Simulation summary

* amorphous In-Zn-O with In:Zn = 1:2, Zn atom (neighbours O at 1.97, 2.00 and 2.04 Å; H at 1.67 Å; nearest metal Zn at 2.79 Å; 1.67 Å from the defect) at an O vacancy holding one H (charge +1; as H on metal; the missing O was bonded to 4 Zn; nearest metals Zn at 1.9 Å, Zn at 1.9 Å, Zn at 2.4 Å, Zn at 3.1 Å and Zn at 3.2 Å): r²SCAN (remark: not checked against measurements; a learned potential made the glass; without the cell's charged background, about 0.2 eV higher per unit of positive charge; with the core hole its sign may differ) initial-state Zn 1s binding-energy shift (relative to its element's mean in the defect-free film) 0.94 eV, initial-state Zn 1s binding-energy shift (relative to the same atom without the defect) 0.61 eV
* third first-order saddle point for F⁻-induced rupture of the Si-O bond in a SiF3-OSi(OH)3 cluster representing SiO2, in aqueous solution, 2 further explicit waters, etchant at 1 mol/L, associative path; at this point: 2 H transfers: B3LYP-D4/C-PCM Si-O distance (bond to the leaving group) 1.871 Å, magnitude of the imaginary frequency 488 cm-1
* HfZrO4 [Pc], F on O's site next to La on Hf's site, polar orthorhombic phase, Hf and Zr in alternate (001) planes, charge -1, spin 1/2, on the O site with 1 Hf and 2 Zr at a mean 2.11 Å, about C1 symmetry, nucleus: O with 2 Zr at 2.06 to 2.23 Å, 1 Hf at 2.15 Å and 1 La at 2.82 Å, 2.23 Å from the atom with the most spin: DD-PBE0 on HSE06 geometries isotropic ¹⁷O hyperfine coupling a -4.37 MHz, axial ¹⁷O hyperfine coupling b (A∥ = a + 2b) -4.66 MHz, quadrupole coupling eQVzz/h of ¹⁷O 1.23 MHz, net spin on the atom (in its Voronoi cell) 0.060 electrons
* CH3CHI adsorbed on Ru(0001) already carrying 5.9 Cl adatoms per square nanometre, 1.02 nm² cell: rev-vdW-DF2 net Bader charge on the adsorbate -0.02 e, work function change on adsorption -0.32 eV, highest harmonic wavenumber of the adsorbate 3049 cm-1
* RuCl2(CO)3 adsorbed on Ru/Si-terminated CsCl-type RuSi(110) precovered with 3.1 N(CH3)2 per nm², 0.97 nm² cell: RPBE//rev-vdW-DF2 (remark: the same calculation in rev-vdW-DF2 missed its lab check on clean surfaces; the surface itself rearranges) adsorption energy (negative if bound) -0.20 eV, change in adsorption energy from the clean surface (positive if weaker) 0.98 eV
* SiO2/Si(001) (model 3), Si dangling bond (backed by three Si, a centre of the Pb family) with added S near the interface, 0.9 Å into the Si from interface 1: TASK (remark: one site in one model; shallow levels aren't counted; a lower structure may be missing; the passivant also bonds to other atoms; its rebonding leaves an atom further out short of a bond) stable charge across the gap of Si 0.00 e
* cubic ZrN [#225], in tension along [221], other stresses relaxed: PBEsol true tensile stress (at 30% tensile strain) 52.7 GPa, true tensile stress (at 32.5% tensile strain) 52.8 GPa, true tensile stress (at 35% tensile strain) 52.2 GPa, true tensile stress (at 37.5% tensile strain) 51.4 GPa
* am-Ga2O3, O atom (bonded to 3 Ga; 3.64 Å from the defect) at an O vacancy holding one H (charge +1; as H on metal; the missing O was bonded to 3 Ga; nearest metals Ga at 1.9 Å, Ga at 2.2 Å, Ga at 2.6 Å, Ga at 2.7 Å and Ga at 2.9 Å): r²SCAN (remark: such values missed their lab check; a learned potential made the glass) quadrupole coupling C_Q of ¹⁷O 4.81 MHz, field-gradient asymmetry η 0.53
* gas-phase abstraction Si(CH3)3(N(CH3)2) + O → Si(CH3)3(N(CH2)(CH3)) + OH: transition-state theory with Eckart tunneling on r2SCAN-D4//ωB97X-D3(BJ) (remark: overstated, as the saddle lies below the reactants) log10 of the rate constant in cm³ molecule⁻¹ s⁻¹ (100 °C, high-pressure limit) -9.2, log10 of the rate constant in cm³ molecule⁻¹ s⁻¹ (200 °C, high-pressure limit) -9.2, log10 of the rate constant in cm³ molecule⁻¹ s⁻¹ (300 °C, high-pressure limit) -9.2, log10 of the rate constant in cm³ molecule⁻¹ s⁻¹ (400 °C, high-pressure limit) -9.3
* bare Mo(110), one impact of a neutral 25 eV Ne atom, incident along the normal, aimed at a point 0.1 Å from the highest Mo atom, on a line that passes 0.10 Å from Mo at the top and 1.47 Å from Mo 2.1 Å below the top, slab at 0 K: r2SCAN molecular dynamics (remark: one trajectory, not a mean) kinetic energy of the atoms that stay (at the run's end, after 297 fs) 4.13 eV, gain in potential energy (at the run's end, after 297 fs) 6.02 eV, energy carried off by the damping that stands for the surrounding solid (at the run's end, after 297 fs) 2.97 eV
* amorphous InGaZnO4 with 6.9 OH per nm², Cl atom (in AlCl; bonded to Al; accepting an H bond from O) of the adsorbed product of the step O-H* + O-AlCl2* → (O)2AlCl* + HCl (earlier: AlCl3 monomer binds at O-H and loses Cl as HCl), coverage 0.86 per nm²: r2SCAN+rVV10 (remark: one small patch, and a learned potential made the glass; the surface is metastable, as it has a lower form; the product may have lower forms) bond length Cl-Al 2.16 Å, hydrogen-bond length from H to its acceptor (accepted from O) 2.31 Å, height above the adsorbate-free surface's top heavy atom 0.9 Å
* adsorbed CH2CCHCC splitting into adsorbed CH2CCH and C2 on the η2-CuAl(001) slab (Al/Cu-terminated, axes b < c < a): rev-vdW-DF2 (remark: this method missed its lab check; the surface itself rearranges) activation barrier from the adsorbed reactant 1.75 eV
* Ge_i in a-SiBCN:H (8% H), charge 0, mean over cells: r²SCAN (remark: the glass is a bond-switching model; the guest binds to a flaw of the glass in some cells) Bader charge of Ge (at the start of migration) 0.87 e, net spin moment (at the start of migration) 0.0 μB, distance from Ge to its nearest atom (at the start of migration) 1.99 Å, strain energy of the glass (at the start of migration) -0.01 eV
* RhAl(001)/KNbO3(001)/RhAl(001) capacitor (P4mm film, Rh-terminated electrodes) under short-circuit boundary conditions, 16 cation planes thick, ending in NbO2 below and KO above, CsCl-type RhAl strained to fit the film, abrupt single-domain model, polarized toward the top interface, reached by spontaneous reversal from the opposite polarity: PBEsol on r2SCAN+rVV10 geometries (remark: the same calculation in HSE06 missed its lab check; the electrode is strained by up to 5.6%; sensitive to the k-mesh; carriers spilled into the film in r2SCAN+rVV10, so barriers and fields reflect a pinned band edge, not the interface) electron barrier (interface that the polarization points away from) -0.08 eV, electron barrier (interface that the polarization points toward) -0.23 eV, hole barrier (interface that the polarization points away from) 1.63 eV, hole barrier (interface that the polarization points toward) 1.78 eV
* alpha-Al2O3, copper interstitial, net spin 0 μB at charge +1 and 1 μB at charge 0: HSE06 + one-dimensional multiphonon theory (remark: one charge is never the lowest (negative U); the carrier changes its orbital on the way; from an extrapolated curve; other routes probably dominate; such values missed their lab check badly, and real capture can be far faster) direct multiphonon capture cross-section at 300 K (electron capture at charge +1) 1.1e-16 cm², direct multiphonon capture cross-section at 150 K (electron capture at charge +1) 8.4e-19 cm², direct multiphonon capture cross-section at 450 K (electron capture at charge +1) 1.1e-15 cm², direct multiphonon capture coefficient at 300 K (electron capture at charge +1) 2e-09 cm³/s, activation energy of the capture cross-section near 300 K (electron capture at charge +1) 0.17 eV
* amorphous SiO2 surface with OSiMe3 and OH coverages of 2.1 and 2.1 nm⁻², respectively, etch step (*O)3Si(OSi(CH3)3) + H2O(g) → (*O)2Si(OH)(OSi(CH3)3) + *OH (H2O breaking the Si-O back bond), at the Si that starts bonded to O at 1.59, O at 1.61, O at 1.65 and O at 1.65 Å, whose 1.65 Å bond breaks, 1.45 nm² cell: r2SCAN+rVV10 (remark: one patch of a glass that a learned potential made; one site of one small amorphous model; charges from the smooth valence density) total Bader charge of the atoms that came from the gas (at the transition state) -0.04 e, total Bader charge of the atoms that came from the gas (with the products adsorbed) -0.14 e